{"compound": "InGaZnO₄ in a low-density amorphous state at 4.75 g/cm³", "system": "O atom (bonded to 2 Ga and 1 Zn; 2.87 Å from the defect) at interstitial H (charge -1; as a hydroxyl; nearest metals Zn at 2.4 Å, In at 2.7 Å, Ga at 3.0 Å, Zn at 3.4 Å and Zn at 4.0 Å)", "method": "r2SCAN", "remark": "such values missed their lab check; a learned potential made the glass; metals trap two of the electrons, and in HSE06 such forms are almost never as stable as charge +1; includes a lasting rearrangement of the glass", "¹⁷O quadrupolar coupling constant C_Q [MHz]": 5.21, "EFG asymmetry parameter η": 0.64}
{"compound": "amorphous gallium zinc oxide with an atomic Ga:Zn ratio of 1:5", "system": "O atom (bonded to 1 Ga and 2 Zn; 3.94 Å from the defect) at interstitial H (charge -1; as H on metal; nearest metals Ga at 1.6 Å, Zn at 2.0 Å, Zn at 2.8 Å, Zn at 2.9 Å and Zn at 3.1 Å)", "method": "LAK on r2SCAN geometries", "remark": "such values missed their lab check; a learned potential made the glass; usually not the lowest form at this charge; includes a lasting rearrangement of the glass; the sign means little, as η is near 1", "¹⁷O quadrupolar coupling constant C_Q [MHz]": -4.12}
{"compound": "amorphous indium zinc oxide with an atomic In:Zn ratio of 1:1", "system": "O atom (bonded to 2 In and 1 Zn; 2.53 Å from the defect) at an O vacancy holding two H (charge 0; as two H on metals; the missing O was bonded to 3 In and 1 Zn; nearest metals Zn at 1.9 Å, In at 2.1 Å, In at 2.2 Å, In at 2.7 Å and Zn at 3.2 Å)", "method": "r2SCAN", "remark": "such values missed their lab check; a learned potential made the glass; the sign means little, as η is near 1", "¹⁷O quadrupolar coupling constant C_Q [MHz]": 3.28, "EFG asymmetry parameter η": 0.91}
{"compound": "amorphous 1:3:2 indium-gallium-zinc oxide", "system": "O atom (bonded to 1 In and 3 Ga at 1.86 to 2.30 Å), quenched, defect-free, sample ID 1", "method": "HSE06 on r2SCAN geometries", "remark": "such values missed their lab check; a learned potential made the glass; the sign means little, as η is near 1", "¹⁷O quadrupolar coupling constant C_Q [MHz]": 2.45}
{"compound": "amorphous 2:1:2 indium-gallium-zinc oxide", "system": "O atom (bonded to 2 Ga and 1 Zn; 3.55 Å from the defect) at an O vacancy (charge 0; the missing O was bonded to 1 In and 2 Ga; nearest metals Ga at 1.6 Å, Ga at 1.6 Å, In at 2.7 Å, Ga at 3.2 Å and Zn at 3.3 Å)", "method": "LAK on r2SCAN geometries", "remark": "such values missed their lab check; a learned potential made the glass", "¹⁷O quadrupolar coupling constant C_Q [MHz]": 4.18}
{"compound": "amorphous 2:1:1 indium-gallium-zinc oxide", "system": "O atom (bonded to 3 In and 1 Zn; 3.90 Å from the defect) at interstitial H (charge -1; as a hydroxyl; nearest metals In at 2.4 Å, In at 2.6 Å, Zn at 2.6 Å, In at 2.6 Å and In at 3.3 Å)", "method": "HSE06 on r2SCAN geometries", "remark": "such values missed their lab check; a learned potential made the glass; it may ionize in a larger cell; metals trap two of the electrons, and in HSE06 such forms are almost never as stable as charge +1", "¹⁷O quadrupolar coupling constant C_Q [MHz]": -1.99}
{"compound": "amorphous indium gallium oxide with an atomic In:Ga ratio of 2:1", "system": "O atom (neighbours Ga at 1.84 Å (which has 4 O), In at 2.13 Å (5 O), In at 2.23 Å (5 O); 2.42 Å from the defect) at interstitial H (charge -1; as H on metal; nearest metals In at 1.9 Å, In at 2.0 Å, In at 2.4 Å, Ga at 2.7 Å and Ga at 3.2 Å)", "method": "LAK on r2SCAN geometries", "remark": "such values missed their lab check; a learned potential made the glass; usually not the lowest form at this charge", "¹⁷O quadrupolar coupling constant C_Q [MHz]": 4.59, "EFG asymmetry parameter η": 0.51}
{"compound": "amorphous gallium zinc oxide with an atomic Ga:Zn ratio of 5:1", "system": "O atom (bonded to 2 Ga and 1 Zn at 1.83 to 1.97 Å), quenched, defect-free, sample ID 2", "method": "LAK on r2SCAN geometries", "remark": "such values missed their lab check; a learned potential made the glass", "¹⁷O quadrupolar coupling constant C_Q [MHz]": 5.14}
{"compound": "amorphous Ga-Zn oxide (Ga:Zn = 1:2)", "system": "O atom (bonded to 1 Ga and 3 Zn; 3.73 Å from the defect) at interstitial H (charge -1; as a hydroxyl; nearest metals Zn at 2.4 Å, Ga at 2.4 Å, Zn at 2.4 Å, Zn at 2.7 Å and Zn at 2.7 Å)", "method": "r2SCAN", "remark": "such values missed their lab check; a learned potential made the glass; metals trap two of the electrons, and in HSE06 such forms are almost never as stable as charge +1; the sign means little, as η is near 1", "¹⁷O quadrupolar coupling constant C_Q [MHz]": -2.53, "EFG asymmetry parameter η": 0.96}
{"compound": "amorphous indium gallium oxide with an atomic In:Ga ratio of 3:1", "system": "O atom (bonded to 2 In and 1 Ga; 3.46 Å from the defect) at interstitial H (charge -1; as H on metal; nearest metals In at 1.8 Å, In at 2.0 Å, Ga at 3.3 Å, Ga at 3.4 Å and Ga at 3.5 Å)", "method": "LAK on r2SCAN geometries", "remark": "such values missed their lab check; a learned potential made the glass; usually not the lowest form at this charge; includes a lasting rearrangement of the glass", "¹⁷O quadrupolar coupling constant C_Q [MHz]": 4.94}
{"compound": "amorphous 3:1:1 indium-gallium-zinc oxide", "system": "O atom (bonded to 4 In; 2.67 Å from the defect) at an O vacancy (charge +2; the missing O was bonded to 1 In and 3 Zn; nearest metals Zn at 2.2 Å, Zn at 2.6 Å, In at 2.7 Å, Zn at 2.7 Å and Zn at 3.3 Å)", "method": "HSE06 on r2SCAN geometries", "remark": "such values missed their lab check; a learned potential made the glass", "¹⁷O quadrupolar coupling constant C_Q [MHz]": 4.12}
{"compound": "amorphous In2O3", "system": "O atom (bonded to 3 In; 2.83 Å from the defect) at interstitial H (charge +1; as a hydroxyl; nearest metals In at 2.6 Å, In at 2.6 Å, In at 2.6 Å, In at 3.1 Å and In at 3.5 Å)", "method": "r2SCAN", "remark": "such values missed their lab check; a learned potential made the glass", "¹⁷O quadrupolar coupling constant C_Q [MHz]": 5.18, "EFG asymmetry parameter η": 0.44}